reaction Ru(cod)(CO)3* → Ru(cyclo[CCH2CH2CHCHCH2CH2CH])(CO)3* + H* on Ru(0001) precovered with 7.5 O per nm², 1.59 nm² cell, cod: 1,5-cyclooctadiene by RPBE//rev-vdW-DF2 (remark: a ligand is bound by another atom than usual) => forward barrier E$_a$,fwd, referenced to the adsorbed reactant 1.03 eV
CH$_2$C(ads) → CH$_2$(ads) + C(ads) on Ir(100) by rev-vdW-DF2 (remark: this method missed its lab check) => forward barrier E$_a$,fwd, referenced to the adsorbed reactant 1.39 eV
reaction Cu(hfac)(cod)* → Cu(CF3C(O)CC(CF3)O)(cod)* + H* on Al-terminated θ-CuAl2(001) precovered with 15.9 Al per nm², 1.83 nm² cell, cod: 1,5-cyclooctadiene, hfac: hexafluoroacetylacetonate by rev-vdW-DF2 (remark: this method missed its lab check on clean surfaces' barriers; the surface itself rearranges) => forward barrier E$_a$,fwd, referenced to the adsorbed reactant 2.41 eV, apparent activation barrier, referenced to the gas-phase reactant -0.50 eV
reaction Zr(N(CH3)2)4* → Zr(CH3NCH2)(N(CH3)2)3* + H* on Al-terminated D023-ZrAl3(110) by RPBE//rev-vdW-DF2 (remark: the barrier may be too low, as DFT didn't follow the whole path) => forward barrier E$_a$,fwd, referenced to the adsorbed reactant 0.92 eV, apparent activation barrier, referenced to the gas-phase reactant 0.75 eV
the reaction (EtCp)* → cyclo[C(CHCH3)CHCHCHCH]* + H* on Al-terminated Ni2Al3(10-11) by optB88-vdW//rev-vdW-DF2 (remark: the same calculation in rev-vdW-DF2 missed its lab check) => forward barrier E$_a$,fwd, referenced to the adsorbed reactant 1.03 eV
the reaction N2O* → N2* + O* on Rh(111) precovered with 1.9 (MeCp) per nm², 1.57 nm² cell by RPBE//rev-vdW-DF2 (remark: the reactant is unbound in this method, so this means little; the top lies below the separated reactants or products) => forward barrier E$_a$,fwd, referenced to the adsorbed reactant -0.05 eV
reaction Ti(NH3)CpCl* → Ti(NH2)CpCl* + H* on N/Ti-terminated TiN(100) by rev-vdW-DF2 (remark: this method missed its lab check) => forward barrier E$_a$,fwd, referenced to the adsorbed reactant 0.39 eV
surface reaction CH$_4$* → CH$_3$* + H* over Al-terminated Al$_3$Ti(110) with a preadsorbed CH$_3$ density of 8.6 per nm², slab area 1.4 × 10⁻¹⁴ cm² per cell by r2SCAN+rVV10//rev-vdW-DF2 (remark: the same calculation in rev-vdW-DF2 missed its lab check on clean surfaces' barriers; the surface itself rearranges; the layer rearranges into a lower form than its reference; an adsorbed state may be short-lived; the layer has a lower arrangement that the search missed; counts from the reactant's rearranged layer; the top may be too high, as its layer is in a higher form than the reactant's; the layer is metastable) => forward barrier E$_a$,fwd, referenced to the adsorbed reactant 2.77 eV
reaction Ti(CH3)Cp2* → Ti(CH3)(Cp)* + (Cp)* on Si/Ti-terminated C54-TiSi2(131) (axes a < b < c) by optB88-vdW//rev-vdW-DF2 (remark: the same calculation in rev-vdW-DF2 missed its lab check; an adsorbate's ring lies on the surface, and has nearly left its metal) => forward barrier E$_a$,fwd, referenced to the adsorbed reactant 0.15 eV
CH$_3$C(CH$_3$)NCHCHN(ads) → CH$_3$C(CH$_2$)NCHCHN(ads) + H(ads) on Al-terminated NiAl(100) by RPBE//rev-vdW-DF2 => forward barrier E$_a$,fwd, referenced to the adsorbed reactant 1.03 eV
decomposition of chemisorbed or physisorbed CH$_3$C(C)C(C)CH$_2$ to surface-bound CH$_2$C(C)C(C)CH$_2$ and H on Al/Ru-terminated RuAl(110) by optB88-vdW//rev-vdW-DF2 (remark: the same calculation in rev-vdW-DF2 missed its lab check) => forward barrier E$_a$,fwd, referenced to the adsorbed reactant 0.77 eV
elementary step MoO$_2$Br$_2$* → MoOBr$_2$* + O* on O-covered Mo(321) with 10.8 preadsorbed O atoms per nm², slab area 1.11 × 10⁻¹⁴ cm² per cell by r2SCAN+rVV10//rev-vdW-DF2 (remark: the same calculation in rev-vdW-DF2 missed its lab check on clean surfaces' barriers; the layer rearranges into a higher form than its reference, and a lower one may exist; the barrier may be too high, as the path starts above the reactants' lowest state; the saddle has no imaginary mode on a rigid slab; the surface itself rearranges) => forward barrier E$_a$,fwd, referenced to the adsorbed reactant 1.20 eV
reaction C2* → 2 C* on Al/Co-terminated CoAl(110) precovered with 14.3 Al per nm², slab area 0.91 × 10⁻¹⁴ cm² per cell by RPBE//rev-vdW-DF2 (remark: an adsorbed state may be short-lived; the barrier may be too high, as the path starts above the reactants' lowest state; the surface itself rearranges) => forward barrier E$_a$,fwd, referenced to the adsorbed reactant 1.10 eV
the reaction NiCp(NO)* → Ni(NO)* + (Cp)* on Ni/Si-terminated NiSi(111) precovered with 2.6 N(CH3)2 per nm², 1.16 nm² cell by optB88-vdW//rev-vdW-DF2 (remark: the same calculation in rev-vdW-DF2 missed its lab check on clean surfaces' barriers; the layer rearranges into a higher form than its reference, and a lower one may exist; an adsorbed state may be short-lived; the path may rise further; only an estimate, as no saddle converged) => forward barrier E$_a$,fwd, referenced to the adsorbed reactant 1.54 eV
the reaction PFO* → PF* + O* on Co(0001) by RPBE//rev-vdW-DF2 => forward barrier E$_a$,fwd, referenced to the adsorbed reactant 0.93 eV
Pt(CH$_2$CHCH$_2$)$_2$(ads) → Pt(CH$_2$CHCH$_2$)(CH$_2$CHCH)(ads) + H(ads) on Si-terminated PtSi(011), axes b < a < c, at an Cl precoverage of 5.7 nm⁻², slab area 1.58 × 10⁻¹⁴ cm² per cell by optB88-vdW//rev-vdW-DF2 (remark: the same calculation in rev-vdW-DF2 missed its lab check on clean surfaces' barriers; the layer rearranges into a higher form than its reference, and a lower one may exist; the barrier may be too low, as DFT didn't follow the whole path) => forward barrier E$_a$,fwd, referenced to the adsorbed reactant 0.94 eV, apparent activation barrier, referenced to the gas-phase reactant 0.18 eV, E$_{TS}$(covered) − E$_{TS}$(clean), both relative to the gas phase 3.08 eV
decomposition of adsorbed SiH$_3$Cl to adsorbed SiH$_2$Cl and adsorbed H on silicon-terminated Mo$_3$Si(110) with 8.9 preadsorbed silicon atoms per square nanometer, slab area 1.35 × 10⁻¹⁴ cm² per cell by rev-vdW-DF2 (remark: this method missed its lab check on clean surfaces' barriers) => forward barrier E$_a$,fwd, referenced to the adsorbed reactant 0.46 eV, E$_a$,rev (from separately adsorbed products) 1.38 eV, apparent activation barrier, referenced to the gas-phase reactant 0.06 eV
reaction SiH$_3$Cl* → SiH$_3$* + Cl* on Si-terminated CoSi$_2$(111) precovered with 3.4 acac per nm², 1.49 nm² cell, acac: acetylacetonate by RPBE//rev-vdW-DF2 (remark: the layer has a lower arrangement that the search missed; the surface itself rearranges; the layer rearranges into a higher form than its reference, and a lower one may exist; only an estimate, as no saddle converged; the reactant is unbound in this method, so this means little) => forward barrier E$_a$,fwd, referenced to the adsorbed reactant 1.56 eV
Si$_3$H$_8$* → SiH$_3$SiH$_2$SiH$_2$* + H* on a CoSi(100) slab (Co/Si-terminated) with a preadsorbed EtCp coverage of 1.9 nm⁻², slab area 1.56 × 10⁻¹⁴ cm² per cell by r2SCAN+rVV10//rev-vdW-DF2 (remark: the same calculation in rev-vdW-DF2 missed its lab check on clean surfaces' barriers; it may split as it lands; the barrier may be too low, as DFT didn't follow the whole path; the slab's lower magnetic state isn't used) => forward barrier E$_a$,fwd, referenced to the adsorbed reactant 0.54 eV
surface reaction COOH* → CO$_2$* + H* over η2-CuAl(001) (Al/Cu termination, b < c < a setting) by rev-vdW-DF2 (remark: this method missed its lab check) => forward barrier E$_a$,fwd, referenced to the adsorbed reactant 0.98 eV
the reaction Hf(CH3)2Cp2* → Hf(cyclo[CCHCHCHCH])(CH3)2(Cp)* + H* on Si-terminated HfSi(210) (axes b < c < a) by r2SCAN+rVV10//rev-vdW-DF2 (remark: the same calculation in rev-vdW-DF2 missed its lab check) => forward barrier E$_a$,fwd, referenced to the adsorbed reactant 1.05 eV, apparent activation barrier, referenced to the gas-phase reactant -0.35 eV
reaction SiH3CH3* → CH3* + SiH3* on Ru/Si-terminated CsCl-type RuSi(110) precovered with 2.1 tmm per nm², 0.97 nm² cell, tmm: trimethylenemethane by optB88-vdW//rev-vdW-DF2 (remark: the same calculation in rev-vdW-DF2 missed its lab check on clean surfaces' barriers; it may split as it lands; the surface itself rearranges) => forward barrier E$_a$,fwd, referenced to the adsorbed reactant 2.11 eV
reaction Ni(PF3)* → Ni* + PF3* on Ni-terminated δ-Ni2Si(100) (axes b < a < c) precovered with 1.9 PF3 per nm², slab area 1.05 × 10⁻¹⁴ cm² per cell by optB88-vdW//rev-vdW-DF2 (remark: the same calculation in rev-vdW-DF2 missed its lab check on clean surfaces' barriers) => forward barrier E$_a$,fwd, referenced to the adsorbed reactant 0.91 eV, E$_a$,rev (from separately adsorbed products) 0.89 eV
reaction AlH(CH3)2* → Al(CH3)2* + H* on Al-terminated γ-TiAl(110) precovered with 4.4 N(CH3)2 per nm², slab area 1.37 × 10⁻¹⁴ cm² per cell by optB88-vdW//rev-vdW-DF2 (remark: the same calculation in rev-vdW-DF2 missed its lab check on clean surfaces' barriers; the layer rearranges into a higher form than its reference, and a lower one may exist; an adsorbed state may be short-lived) => forward barrier E$_a$,fwd, referenced to the adsorbed reactant 0.04 eV
reaction Hf(CH3O)(MeCp)2(NH2)* → Hf(CH3O)(MeCp)2* + NH2* on Hf/N-terminated HfN(100) by rev-vdW-DF2 (remark: this method missed its lab check) => forward barrier E$_a$,fwd, referenced to the adsorbed reactant 0.79 eV
SiBr$_2$I* dissociation to SiBr$_2$* and I* on Mo/Si-terminated t-MoSi$_2$(110) by r2SCAN+rVV10//rev-vdW-DF2 (remark: the same calculation in rev-vdW-DF2 missed its lab check; further bonds break past the saddle) => forward barrier E$_a$,fwd, referenced to the adsorbed reactant 0.18 eV
reaction RhCl(CO)2* → Rh(CO)2* + Cl* on Si-terminated MnP-type RhSi(011) (axes b < a < c) precovered with 3.8 N(CH3)2 per nm², slab area 1.58 × 10⁻¹⁴ cm² per cell by RPBE//rev-vdW-DF2 (remark: the saddle has no imaginary mode on a rigid slab) => forward barrier E$_a$,fwd, referenced to the adsorbed reactant 0.19 eV, apparent activation barrier, referenced to the gas-phase reactant -0.66 eV, E$_{TS}$(covered) − E$_{TS}$(clean), both relative to the gas phase 1.28 eV
O-transfer step from adsorbed HCOOH to the Pt(111) surface, HCOOH* → CHOH* + O* by rev-vdW-DF2 (remark: this method missed its lab check) => forward barrier E$_a$,fwd, referenced to the adsorbed reactant 1.47 eV, apparent activation barrier, referenced to the gas-phase reactant 0.86 eV